DFT results

[HSE06-D3(BJ)//r2SCAN+rVV10] α-cristobalite SiO2(101) with 4.9 single silanols per nm², reaction O-WCl4* + AlHMe2 → O-WHCl3* + AlMe2Cl (ligand swap with a co-reactant; following O-H* + WCl5 → O-WCl4* + HCl; the grafted W is bonded to one O and one OH of the surface), 1.63 nm² cell (remark: not checked against measurements): surface reaction barrier from the adsorbed reactant, E_act = 0.12 eV, saddle-point energy relative to the separated reactants = -1.67 eV, reverse activation energy from the adsorbed products = 0.34 eV, overall kinetic barrier for reaction and desorption (largest cumulative climb between any state and a later one) = 1.15 eV